Computed values

Task: estimate the r²SCAN result for Gd3WO6(BO3) (P6_3, no. 173).
Answer: formation energy -3.27 eV per atom

Task: estimate the r²SCAN result for LaPtO3 (lanthanum platinum oxide) (Pbcm, no. 57).
Answer: formation energy -2.19 eV per atom

Task: estimate the r²SCAN result for Sc2Ni2Ge3 (scandium nickel germanide) (Cmcm, no. 63).
Answer: formation energy -0.72 eV per atom

Q: What does r²SCAN give for GaSiO3 (P1, no. 1)?
A: The formation energy is -2.41 eV per atom.